Simulation summary

## (20-23) symmetric tilt grain boundary about the [1-210] axis in hcp Re
r2SCAN results
smallest distance between two Re atoms: 2.49 Å